First-principles data

Within r²SCAN, Ca3Pd2Ag4 in C2/m is found to have an EFG Vzz (Pd) of -6.69 ×10²¹ V/m², a quadrupole asymmetry parameter for palladium of 0.90, a Pd quadrupolar coupling constant CQ (absolute value) of 107 MHz and a highest Pd NQR frequency of 28.7 MHz. tetragonal Mg2Ru5SnSi2 in #127 was studied in r²SCAN, where its EFG Vzz (Si) equals 0.95 ×10²¹ V/m² and its quadrupole asymmetry parameter for silicon equals 0.44. tetragonal VCoRh2 in #123 was studied in r²SCAN, where its EFG Vzz (V) equals 0.30 ×10²¹ V/m², its quadrupole asymmetry parameter for vanadium equals 0.00, its V quadrupolar coupling constant CQ (absolute value) equals 0.381 MHz, its highest V NQR frequency equals 0.082 MHz, its EFG Vzz (Co) equals 0.49 ×10²¹ V/m² and its quadrupole asymmetry parameter for cobalt equals 0.00. Within r²SCAN, tetragonal Ti2Ga3 in #83 is found to have an EFG Vzz (Ti) of -2.75 ×10²¹ V/m², a quadrupole asymmetry parameter for titanium of 0.88, a Ti quadrupolar coupling constant CQ (absolute value) of 16.4 MHz and a highest Ti NQR frequency of 3.22 MHz.